Ti3Cr3GeSiSb [P-6]; r²SCAN; energy gain of the FM state over the most stable alternative spin configuration 117 meV per magnetic atom
Nb2V4O9 [P-3c1]; r²SCAN; energy gain of the FM state over the most stable alternative spin configuration -257 meV per magnetic atom
La2NiSnS6 [P2_1/c]; r²SCAN+rVV10; energy gain of the FM state over the most stable alternative spin configuration -15 meV per magnetic atom
CaNdCo2 [R3m]; r²SCAN (remark: 4f moments left out); energy gain of the FM state over the most stable alternative spin configuration -37 meV per magnetic atom
Li6Ni2CuN3 [R-3]; r²SCAN; energy gain of the FM state over the most stable alternative spin configuration -12 meV per magnetic atom
Ba3Mn2Cu4As2Te4 [I4/mmm]; r²SCAN+rVV10; energy gain of the FM state over the most stable alternative spin configuration -426 meV per magnetic atom
CdNiO2 [R-3m]; r²SCAN+U; energy gain of the FM state over the most stable alternative spin configuration -5 meV per magnetic atom
LiNbFe2P2 [Pmma]; r²SCAN; energy gain of the FM state over the most stable alternative spin configuration -18 meV per magnetic atom
MnS [Ibam]; r²SCAN; energy gain of the FM state over the most stable alternative spin configuration -162 meV per magnetic atom
ZrNbO4 [I4_1md]; r²SCAN; energy gain of the FM state over the most stable alternative spin configuration 21 meV per magnetic atom
NiTi2NbN5 [C2/m]; r²SCAN; energy gain of the FM state over the most stable alternative spin configuration -21 meV per magnetic atom
Mg3V7Si5O20 [C2/m]; r²SCAN+U; energy gain of the FM state over the most stable alternative spin configuration -302 meV per magnetic atom
NiCoSnO5 [P2_1/c]; r²SCAN+U+rVV10; energy gain of the FM state over the most stable alternative spin configuration 70 meV per magnetic atom
Ag4CdFe2TiO8 [C2/m]; r²SCAN; energy gain of the FM state over the most stable alternative spin configuration -46 meV per magnetic atom
Mn3TeO6 [R3]; r²SCAN+U (remark: the magnetic order is undecided); energy gain of the FM state over the most stable alternative spin configuration -29 meV per magnetic atom
Au2RuO6 [C2/m]; r²SCAN; energy gain of the FM state over the most stable alternative spin configuration -15 meV per magnetic atom